Simulation summary

Q: What does r²SCAN give for an iron-for-tantalum substitution (FeTa) in non-crystalline tantalum-oxygen (28.6 at.% Ta and 71.4 at.% O) (site-averaged value, EF = Ev, elemental references Fe and Ta, each in the A2 (bcc) structure) (remark: the same calculation in HSE06 failed its lab check; a learned potential made the glass)?
A: The ΔHf of the defect, charge state 0 is 7.55 eV, the ΔHf of the defect, charge state -1 is 8.36 eV, the ΔHf of the defect, charge state -2 is 9.78 eV, the ΔHf of the defect, charge state -3 is 13.05 eV and the ΔHf of the defect, charge state -4 is 16.98 eV.

Task: estimate the r²SCAN result for a-Ca–Al (55 at.% Ca and 45 at.% Al) (remark: a learned potential made the glass).
Answer: harmonic cV at 100 K 0.475 J/(g K), harmonic cV at 150 K 0.590 J/(g K), harmonic cV at 200 K 0.644 J/(g K), harmonic cV at 250 K 0.672 J/(g K), harmonic cV at room temperature 0.689 J/(g K) and harmonic cV at 400 K 0.706 J/(g K)

Q: What does r2SCAN+rVV10 give for amorphous P13Te76Se11 (remark: a learned potential made the glass)?
A: The density is 5.358 g cm⁻³, the Young's modulus is 19.279 GPa, the mean coordination number ⟨r⟩ is 2.320, the mean nearest-neighbour bond distance is 2.701 Å and the E_form is 0.125 eV atom⁻¹.

Task: estimate the r2SCAN+rVV10 result for non-crystalline gallium-selenium (30 at.% Ga and 70 at.% Se) (remark: a learned potential made the glass; this method failed its lab check; its conductivities tend to be low).
Answer: Allen–Feldman (AF) thermal conductivity at room temperature 0.174 W m-1 K-1 and thermal diffusivity D at room temperature 0.122 mm²/s

Task: estimate the r2SCAN with HSE06's shift result for non-crystalline Ge–Se (16 at.% Ge and 84 at.% Se) (remark: a learned potential made the glass; this method failed a lab check: Tauc gap, between like materials).
Answer: computed Tauc optical gap 1.638 eV

Q: What does r2SCAN+rVV10 give for non-crystalline Si-Al-O-N (cation ratio Si:Al = 87:13, N/(N+O) = 0.61) (remark: a learned potential made the glass)?
A: The density is 2.90 g cm⁻³.

Q: What does r2SCAN+rVV10 give for non-crystalline Al0.74Sr0.15Zr0.11Ox (remark: a learned potential made the glass)?
A: The mean Born effective charge of aluminum is 2.70 e, the mean Born effective charge of oxygen is -1.93 e, the mean Born effective charge of strontium is 2.48 e and the mean Born effective charge of zirconium is 4.44 e.

Task: estimate the r2SCAN+rVV10 result for non-crystalline Nb0.4Ta0.3Ti0.3Ox (remark: a learned potential made the glass).
Answer: harmonic cV at 500 K 0.512 J/(g K) and harmonic cV at 600 K 0.531 J/(g K)